First-principles data

- orthorhombic ZrTa₃B₄ (Pmm2): r2SCAN volume 12 Å³/atom
- (112) tetragonal Rh₂VSn surface (I4/mmm): r2SCAN adsorption energy of whole H2O in r2SCAN -0.81 eV
- Cs3Hg2MnCl9 (P-3m1): HSE06 calculated band gap 1.1 eV
- monoclinic K₂Li₃FeO₄ (P2₁/c), neutral O vacancy defect: r2SCAN+U change of the net moment by a vacancy 0.00 μB
- Bi3O3S (R-3), (11-26) surface: r2SCAN work function 3.3 eV
- Pr2C2S (C2/m): r2SCAN+rVV10 energy of formation -1.2 eV/atom
- monoclinic U₂V₂O₁₁ (uranyl divanadate) (P2₁/c): HSE06 electronic permittivity 3.26, lowest optical vibration at Γ 39 cm⁻¹, highest vibration at Γ, with the longitudinal shift 1081 cm⁻¹
- triclinic Zn₅O₂(AsO₄)₂ (P1̄), no spin: r2SCAN+U energy of formation -1.6 eV/atom
- rhombohedral Hf₁₂Zn₁₂N₄Cl (R3m), no spin: r2SCAN calculated band gap 0.0 eV
- monoclinic ordered Cd₀.₄Zn₀.₆S (C2): r2SCAN+rVV10 calculated band gap 2.1 eV
- YCu6Si2 (P4/mmm): r2SCAN volume 14 Å³/atom
- Hf₂AlN MAX phase: r2SCAN volume 16 Å³/atom
- tetragonal Sr₂OTe (P4/nmm): r2SCAN density 4.86 g/cm³, energy above competing phases 1 meV/atom, cohesive energy 4.68 eV/atom
- NaPt2Se3 (P63mc): HSE06 calculated least direct gap 1.69 eV, calculated band gap with spin-orbit coupling 1.53 eV
- TlAsTe2 (R3m): r2SCAN+rVV10 density 7.30 g/cm³, energy above competing phases 23 meV/atom, cohesive energy 2.72 eV/atom
- monoclinic YO(OH) (yttrium oxyhydroxide) (P2₁/m), (001) surface plane, atoms: as cut: r2SCAN+rVV10 semilocal ionisation energy 7.93 eV, semilocal electron affinity 3.20 eV